r2SCAN run on S at a Σ = 19 (116)[1-10] symmetric tilt GB in body-centred cubic Mo, solute replacing Mo at 0.9 Å from the GB plane, coverage of 1 atom per 0.61 nm² (remark: this method missed its lab check) finished: energy change on moving the solute from a substitutional site in bulk Mo to the segregation site = -2.55 eV